Simulation summary

- α-cristobalite SiO2(101) slab bearing 4.9 single silanols (≡Si-OH) per square nanometer of surface, band of the symmetric Hf-O stretch of O bonded to C and Hf (mixed with the O-C stretch of CH3 bonded to O; one mode per cell) at the reacting site before the step O-Hf(OMe)3* + H2O → O-Hf(OH)(OMe)2* + MeOH (earlier: Hf(OMe)4 monomer binds at O-H and loses OMe as MeOH), cell covering 1.6 square nanometres: DFT (PBEsol) (remark: not checked against measurements; less sure, as it couples to atoms that were held; rough, from few k-points) infrared intensity (per cell, summed over both in-plane directions) 11 km/mol
- ferroelectric orthorhombic HfO2, Sr substituting for Hf, charge -1, spin 1/2, about C1 symmetry, nucleus: O with 1 O at 2.07 Å, 2 Hf at 2.08 Å and 1 Sr at 2.33 Å, with the most spin: hybrid DFT (HSE06) (remark: this charge is never the stable one; the electron may be partly the host's own) net p spin on the atom (in its PAW sphere) 0.513 electrons